Calculated properties

Task: estimate the r2SCAN+rVV10 result for the ScS(100) (Fm-3m)/AlAs(100) (F-43m) interface.
Answer: minimum distance across the interface d_min 2.65 Å and dipole-induced potential shift at the interface -1.68 eV

Task: estimate the r2SCAN+rVV10 result for the ZrAl3(101) (I4/mmm)/Zn2V2O7(110) (C2/m) interface.
Answer: minimum distance across the interface d_min 1.76 Å and dipole-induced potential shift at the interface -0.385 eV

Q: What does r2SCAN+rVV10 give for the NiSi(001) (Pnma)/CuGaTe2(110) (I-42d) interface?
A: The minimum distance across the interface d_min is 2.34 Å and the dipole-induced potential shift at the interface is 0.0784 eV.

Q: What does r2SCAN give for the zirconium germanide ZrGe [No. 62]?
A: The incompressibility is 132 GPa.

Q: What does r2SCAN+rVV10 with HSE06 band edges give for the Ag(001)/GeO2(0001) (quartz structure) interface?
A: The Schottky barrier height for electrons is 0.195 eV.

Task: estimate the r2SCAN+rVV10 result for 1L-ZrSSe/1L-HfSe2.
Answer: binding energy per unit area 13.8 meV/Å², vertical distance between the layers 3.43 Å and interface dipole (ID) 0.0315 eV

Task: estimate the r2SCAN+rVV10 result for the TiGa3(112) (I4/mmm)/HfH2(101) (I4/mmm) interface.
Answer: work of interfacial separation 2.43 J m-2, minimum distance across the interface d_min 1.97 Å and work function of TiGa3 minus that of HfH2 0.263 eV

Q: What does r2SCAN+rVV10 give for P-3m1 CaMg2As2(10-11) on Fm-3m LiH(100)?
A: The work of interfacial separation is 0.461 J m-2, the minimum distance across the interface d_min is 1.98 Å and the dipole-induced potential shift at the interface is 0.597 eV.

Task: estimate the the free ion's multiplets result for the lithium neptunium antimonide LiNpSb2 [No. 129].
Answer: 300 K effective moment of the f-block ion in the free-ion limit 2.9 μ_B

Q: What does r2SCAN+rVV10 with HSE06 band edges give for SrO(100) (Fm-3m) on Ba4Sb2O(001) (I4/mmm), coincidence cell 2?
A: The E_v(SrO) - E_v(Ba4Sb2O) is -2.88 eV and the E_c(SrO) - E_c(Ba4Sb2O) is 0.943 eV.

Q: What does r2SCAN+rVV10 give for the Zr(0001) (P63/mmc)/Sb2Se3(100) (Pnma) interface (remark: this method failed a lab check: work of separation)?
A: The work of interfacial separation is 2.75 J m-2.

Q: What does r2SCAN give for W3Ni on amorphous Al2O3 (remark: a learned potential made the glass)?
A: The vacuum work function of the electrode cleaved from the insulator is 4.32 eV and the rigid work of separation is 2.27 J m-2.

Task: estimate the r2SCAN+rVV10 result for the AuZn(111) (Pm-3m)/LiGa(111) (Fd-3m) interface.
Answer: work of interfacial separation 2.36 J m-2, minimum distance across the interface d_min 2.53 Å and work function of AuZn minus that of LiGa 1.50 eV

Q: What does r2SCAN+rVV10 give for the Na(110) (Im-3m)/FePt(101) (P4/mmm) interface?
A: The work of interfacial separation is 1.54 J m-2, the minimum distance across the interface d_min is 2.85 Å and the work function of Na minus that of FePt is -1.95 eV.

Q: What does r2SCAN+rVV10 give for the ScTe(10-10) (P63/mmc)/Bi2Se3(0001) (R-3m) interface?
A: The minimum distance across the interface d_min is 2.77 Å and the dipole-induced potential shift at the interface is -1.06 eV.

Q: What does r2SCAN+rVV10 with HSE06 band edges give for BP(110) (F-43m) on CuInS2(110) (I-42d)?
A: The E_v(BP) - E_v(CuInS2) is 0.275 eV and the E_c(BP) - E_c(CuInS2) is 1.04 eV.